With r²SCAN+rVV10, we obtain for tetragonal LiOH·2H2O (space group I4cm) a mass per unit volume of 1.56 g cm⁻³, an E_hull (compound itself excluded from the hull) of 7 meV atom⁻¹ and a cohesion energy of 3.70 eV atom⁻¹.